Computed values

YAG (Y3Al5O12) [Ia-3d], Ir on Al's site, on the 16a site with 6 O neighbours at a mean 1.92 Å by HSE06 hybrid DFT → distance between Ir and its nearest neighbor O in the +3 charge state 1.91 angstrom, off-center displacement of Ir (charge state +3) 0.00 angstrom, distance between Ir and its nearest neighbor O in the +2 charge state 1.94 angstrom, off-center displacement of Ir (charge state +2) 0.00 angstrom, distance between Ir and its nearest neighbor O in the +1 charge state 1.98 angstrom, off-center displacement of Ir (charge state +1) 0.00 angstrom
tungstic oxide [P2$_{1}$/c], Ir$_\text{W}$ by HSE06 hybrid DFT → distance between Ir and its nearest neighbor O in the 0 charge state 1.78 angstrom, off-center displacement of Ir (charge state 0) 0.18 angstrom, distance between Ir and its nearest neighbor O in the -1 charge state 1.77 angstrom, off-center displacement of Ir (charge state -1) 0.19 angstrom, distance between Ir and its nearest neighbor O in the -3 charge state 1.93 angstrom, off-center displacement of Ir (charge state -3) 0.20 angstrom